Calculated properties

[r2SCAN+rVV10 on rev-vdW-DF2 geometries] clean W(110) single-crystal surface, ordered monolayer of the carboxylic acid C8H8O2 (R-COOH → RCOO* + ½ H2, R = benzyl), 4.04 molecules per nm², 2 per cell (remark: not checked against measurements): average reaction energy per adsorbate (uncoated surface and gas as reference, negative = favourable) = -2.76 eV, work function Φ of the uncoated substrate = 5.01 eV
[r2SCAN+rVV10 on rev-vdW-DF2 geometries] bare (101̄0)-oriented AlN surface, ordered monolayer of the thiol C11H24S (R-SH → RS* + H*, R = undecyl, H* on a surface anion), 2.59 molecules per nm², 2 per cell (remark: not checked against measurements): average reaction energy per adsorbate (uncoated surface and gas as reference, negative = favourable) = -4.02 eV